According to optB86b-vdW, VTaC<sub>2</sub> (space group R-3m, #166) (biaxial ε<sub>∥</sub> = +0.5%, (0001) plane) has a DOS within ~0.2 eV of E<sub>F</sub> of 0.432 states/eV per atom and a mean Fermi speed of 4.701 10⁵ m/s.

According to DFT-PBE, PtPdGeSi (space group Pmc2<sub>1</sub>, #26) has a DOS within ~0.2 eV of E<sub>F</sub> of 0.250 states/eV per atom.

According to TPSS, HfZrN (space group Cmmm, #65) has a DOS within ~0.2 eV of E<sub>F</sub> of 0.447 states/eV per atom.

According to rev-vdW-DF2, C49 hafnium disilicide has a DOS within ~0.2 eV of E<sub>F</sub> of 0.245 states/eV per atom.

At the DFT-PBE level, MoSbBr (space group P-6m2, #187) shows a DOS within ~0.2 eV of E<sub>F</sub> of 1.062 states/eV per atom.

At the DFT-PBEsol level, Au<sub>4</sub>SrP<sub>2</sub> (space group R-3m, #166) shows a DOS within ~0.2 eV of E<sub>F</sub> of 0.224 states/eV per atom.

At the AM05 level, FeNi<sub>3</sub>B<sub>2</sub> (space group Fmm2, #42) (remark: not the ground state) shows a DOS within ~0.2 eV of E<sub>F</sub> of 0.795 states/eV per atom, a spin polarization near the Fermi level of -26.68 % and a maximum spin magnetic moment on a single atom of 1.658 μ_B.

At the DFT-PBEsol level, PdNiGe (space group P4/nmm, #129) shows a DOS within ~0.2 eV of E<sub>F</sub> of 0.178 states/eV per atom.

At the DFT-PBEsol level, γ-iron disilicide shows a DOS within ~0.2 eV of E<sub>F</sub> of 0.831 states/eV per atom, a mean Fermi speed of 4.218 10⁵ m/s, a spin polarization near the Fermi level of -2.32 %, a maximum spin magnetic moment on a single atom of 0.161 μ_B and an energy relative to the P4/mmm phase of 133.4 meV atom⁻¹.

According to DFT-PBEsol, Th<sub>2</sub>Sn (space group I4/mcm, #140) (at the lattice parameters of Th<sub>2</sub>Ge) has a DOS within ~0.2 eV of E<sub>F</sub> of 0.911 states/eV per atom.

According to DFT-r2SCAN, WHfS4 (space group P-6m2) (on the lattice of WMoS4) has a DOS within ~0.2 eV of E<sub>F</sub> of 0.110 states/eV per atom.

According to DFT-PBE, SmO (space group F-43m) (at 12 GPa) has a DOS within ~0.2 eV of E<sub>F</sub> of 3.488 states/eV per atom, a mean Fermi speed of 0.307 10⁵ m/s, a spin polarization near the Fermi level of 99.25 %, a maximum spin magnetic moment on a single atom of 5.452 μ_B and a H − H<sub>B1</sub> of 363.0 meV atom⁻¹.

According to DFT-PBEsol, Pd<sub>6</sub>AlBBi (space group P-6, #174) (ε_[0001] = -3.6%, uniaxial) has a DOS within ~0.2 eV of E<sub>F</sub> of 0.326 states/eV per atom, a total energy per atom referenced to zero strain of 8.147 meV atom⁻¹ and an axial stress under uniaxial loading (tensile positive) of -5.011 GPa.

According to LAK, Ag<sub>3</sub>Cu<sub>3</sub>Sn<sub>2</sub> (space group Pm, #6) (ε_[001] = +2%, uniaxial) has a DOS within ~0.2 eV of E<sub>F</sub> of 0.248 states/eV per atom.

At the DFT-PBE level, Ba<sub>2</sub>BiTaO<sub>6</sub> (space group P4/mmm, #123) shows a DOS within ~0.2 eV of E<sub>F</sub> of 0.089 states/eV per atom.

At the SCAN level, face-centered cubic nickel (uniaxial [001] strain of +1.6%, laterally clamped) shows a DOS within ~0.2 eV of E<sub>F</sub> of 1.201 states/eV per atom, a mean Fermi speed of 3.585 10⁵ m/s, a spin polarization near the Fermi level of -76.44 %, a maximum spin magnetic moment on a single atom of 0.772 μ_B, a total energy per atom referenced to zero strain of 1.279 meV atom⁻¹ and an axial stress under uniaxial loading (tensile positive) of 4.977 GPa. As measured, unstrained Ni (fcc, Fm-3m) has an ordered moment of 0.6 μB (for Ni, 0 K, neutron diffraction).